Computed values

Crystal	Space group	Case	Method	Remark	Result
L12-ordered Fe3Pt	-	-1% biaxial strain parallel to (001)	DFT-r2SCAN	-	wavenumber of the lowest-lying optical phonon at the Brillouin zone centre (negative if imaginary) 111.4 cm⁻¹
orthorhombic WTiO4	Cmmm	-0.75% biaxial strain parallel to (001)	DFT-PBEsol	-	average volume per atom 11 Å3/atom
WMoS4	-	free-standing 2D crystal, uniaxially strained by +1.6% along a shortest lattice vector	PET-OMat-S+D3(BJ) (machine-learned potential)	-	wavenumber of the lowest-lying optical phonon at the Brillouin zone centre (negative if imaginary) 145.2 cm⁻¹
rhombohedral CoAsO3	R3c	+2% biaxial strain parallel to (0001)	MACE-MPA-0 (machine-learned potential)	doubtful: it relaxed to a cell whose proportions differ from the given one's by over 8%	average volume per atom 14 Å3/atom